DFT results

molybdenum, (111)-oriented film, roughly 10 angstroms thick by GGA-PBEsol → work function 4.10 eV
AlPb [C2/m], (100) surface, 10.6 Å film by GGA-PBEsol → work function 3.96 eV
CaPd2As2 [I4/mmm], (100) surface, 8.6 Å film by LDA → work function 4.41 eV
Nb₄N₅ [I4/m], (001) facet, thickness t = 6.4 Å by GGA-PBE → work function 3.11 eV
TiVSi4 [Amm2], (010) surface, 7.0 Å film by BLYP → work function 3.92 eV
TaSSe [R3m], sheet, 2 layers by PBE+D3(BJ) (remark: doubtful) → work function 5.74 eV
HfTiN [Cmmm], (100) facet, thickness t = 3.5 Å by GGA-PBEsol → work function 3.83 eV
MoReS₂Se₂ [Cm], 2D sheet, 2L by PBE+D3(BJ) → work function 4.20 eV
ScCoTe [F4̄3m], (110) facet, thickness t = 6.4 Å by GGA-PBEsol → work function 3.62 eV
rhodium monosilicide [P2₁/c], (010) facet, thickness t = 6.9 Å by RPBE → work function 4.42 eV
Ni₃Sn₄ [C2/m], (001) facet, thickness t = 5.1 Å by GGA-PBE → work function 4.34 eV
ordered W₀.₅Mo₀.₅Te₂ [Pmn2₁], 2D sheet, 1-layer-thick film by GGA-PBE → work function 4.31 eV
scandium monosulphide, (110)-oriented film, thickness of about 11 Å, with substitution of the outermost Sc by In by GGA-PBEsol → work function 3.69 eV
L10 PdPt [P4/mmm], (101) facet, thickness t = 11.2 Å by GGA-PBE → work function 5.45 eV
TaNb [Pm-3m], (110) surface, 13.9 Å film by LDA → work function 4.86 eV
arsenic, substitutional tellurium in a sheet, +2% in-plane biaxial strain, 1 in 32 substituted by LDA (remark: doubtful) → work function 4.18 eV
LaRhSi3 [I4mm], (100) surface, 4.2 Å film by r²SCAN → work function 4.11 eV
copper monoxide [P4₂/mmc], (101) facet, thickness t = 5.1 Å by RPBE → work function 4.92 eV [experiment: CuO (tenorite, C2/c): work function 5.3 eV]
MoIrCuAl₆ [I4mm], (100) facet, thickness t = 8.0 Å by LDA → work function 4.57 eV
BiSbSeTe₂, tin dopant on a bismuth site in a sheet, substituted fraction x = 1/4 by GGA-PBEsol → work function 4.89 eV
BVCGe [R3m], sheet, 4 layers by LDA (remark: doubtful) → work function 6.51 eV
GaSe, I substituting for Se in a sheet, 1 in 18 by MS2 (remark: doubtful) → work function 3.78 eV
ScInGaN₃ [P3m1], (112̄0) facet, thickness t = 4.8 Å by GGA-PBEsol → work function 4.57 eV
Li₂FeNiO₄ [I4̄m2], (100) facet, thickness t = 5.9 Å by LDA → work function 4.42 eV